DFT results

* La$_2$Ni$_4$AgP$_3$ [P-4m2]: optB88-vdW density of states within about 0.4 eV of the Fermi level 0.564 states/eV per atom
* Ti$_6$ZnBi [P-6m2], silver replacing bismuth, 1 of 6 replaced: N12 (remark: doubtful: the average over energy may be far from the value at the Fermi level itself, and can even change the other way) density of states within about 0.4 eV of the Fermi level 1.307 states/eV per atom
* InAl$_2$AsSb$_2$ [P1]: r2SCAN lattice constant a 4.333 Å, lattice constant b 7.521 Å, lattice constant c 11.49 Å
* KIn2ClBr2 [I4/mmm], neutral K vacancy, 30-atom cell, from the pure elements: vdW-DF3-opt2 (remark: doubtful: it includes the strain energy of another functional's geometry) formation energy 3.21 eV